Simulation summary

Crystal  Space group  System  Theory  Work function [eV]
SrAu2Al2  P4/nmm  (001) surface, ending in half a plane of Sr over Au  DFT-r2SCAN  2.29
ZnRh2V  Pmmm  (010)-oriented surface, outermost layer Zn, subsurface V  DFT-r2SCAN  3.48
Heusler InTiNi2  -  (100)-oriented surface, outermost layer a half-occupied layer of Ni, subsurface TiIn  DFT-r2SCAN  4.33
NdNiAl  P-62m  (10-10) surface, ending in Nd over Ni  DFT-r2SCAN  2.65
Sn2Ag2Mg2Ca  R-3m  (0001)-oriented surface, outermost layer Sn, subsurface Ag  DFT-r2SCAN  4.98
La2Au  Pnma  (100) surface, ending in La over Au  DFT-r2SCAN  2.46
Ti4SiN2  Cmcm  (001)-oriented surface, outermost layer Ti, subsurface N  DFT-r2SCAN  3.53
Eu2Os3B5  C2  (20-1) surface, ending in Eu over Os  DFT-r2SCAN  1.83
Co7W  P-6m2  (10-10)-oriented surface, outermost layer 2 Co, subsurface 2 Co and 2 Co  DFT-r2SCAN  4.73
IrCrSc2O8  Cmmm  (001)-oriented surface, outermost layer a half-occupied layer of CrO2, subsurface ScO2  DFT-r2SCAN  5.57
RhY2Si2  C2/m  (010)-oriented surface, outermost layer RhY2Si2, subsurface RhY2Si2  DFT-r2SCAN  3.73
La2NiRh2  Cmce  (001) surface, ending in half a plane of Ni over La  DFT-r2SCAN  2.41
Sn3Mn  Cmce  (001)-oriented surface, outermost layer a half-occupied layer of Sn, subsurface 2 Mn  DFT-r2SCAN  3.99
Pd4Ge  Cmmm  (010)-oriented surface, outermost layer 2 Pd, subsurface Ge  DFT-r2SCAN  4.87
Al20Cr2Ce  Fd-3m  (100)-oriented surface, outermost layer 2 Al, subsurface CeAl4  DFT-r2SCAN  3.95
Mo3Nb2Ta  P4/mmm  (103)-oriented surface, outermost layer Mo3Nb2Ta, subsurface Mo3Nb2Ta  DFT-r2SCAN  4.54
L12 Mg3In  Pm-3m  (111) surface, ending in Mg3In over Mg3In  DFT-r2SCAN  3.79
Ir2Al5  P63/mmc  (10-10) surface, ending in 2 Al over Al  DFT-r2SCAN  4.03
Magnéli phase V5O9  -  (10-2)-oriented surface, outermost layer a half-occupied layer of O, subsurface 2 O and O  DFT-r2SCAN  4.97
low-temperature monoclinic barium bismuth oxide  P21/c  (001)-oriented surface, outermost layer O, subsurface 2 Ba  DFT-r2SCAN  2.54
SnBe2GeP4  I-4  (101)-oriented surface, outermost layer P, subsurface Be  DFT-r2SCAN  5.38
SnAlZn2Rh4  P4/mmm  (100)-oriented surface, outermost layer Rh2ZnSn, subsurface Rh2ZnAl  DFT-r2SCAN  4.63
La3GaO  Pm-3m  (111) surface, ending in La3Ga over O  r2SCAN+rVV10  3.22
AgIn2AsTe2  I-4m2  (100) surface, ending in AgIn2AsTe2 over AgIn2AsTe2  r2SCAN+rVV10  4.38
GaCoMn  I4mm  (101)-oriented surface, outermost layer Co, subsurface Ga  DFT-r2SCAN  4.05
Na2YbCdSb2  Pmc21  (001) surface, ending in Cd over 2 Sb  r2SCAN+rVV10  4.09
Al2GaY6  Immm  (110)-oriented surface, outermost layer 2 Ga, subsurface Y  DFT-r2SCAN  3.74
MnFe6Ga  P-6m2  (0001) surface, ending in Fe3Ga over MnFe3  DFT-r2SCAN  4.81
Zn2AgCu  P4/mmm  (100)-oriented surface, outermost layer CuAg, subsurface 2 Zn  DFT-r2SCAN  4.24
Sc7Ge2Te2  Imm2  (001) surface, ending in 2 Sc over Sc  DFT-r2SCAN  2.83
CuLa3N3  P4/mmm  (110)-oriented surface, outermost layer CuLa3N3, subsurface CuLa3N3  DFT-r2SCAN  1.82
Sc2Co12P7  P-6  (11-20) surface, ending in Co over ScP (out of Sc2P), Co and P  DFT-r2SCAN  4.03